{"formula": "BeZnTe2", "sg": "No. 122", "case": "start: r²SCAN", "xc": "GW (G0W0 from r2SCAN)", "computed VBM–CBM gap [eV]": 3.17}
{"formula": "Zn2HgAg", "sg": "No. 63", "xc": "r2SCAN meta-GGA", "computed VBM–CBM gap [eV]": 0.00}
{"formula": "PdBe2S3", "sg": "No. 115", "xc": "HSE06 hybrid DFT", "computed VBM–CBM gap [eV]": 2.28}
{"formula": "ordered In0.5Ga0.5P", "sg": "No. 26", "xc": "DD-r2SCANH with spin-orbit coupling", "computed VBM–CBM gap [eV]": 1.98, "experiment": "In0.5Ga0.5P (phase not stated): band gap 1.83 eV (p-type layer in tandem cell)"}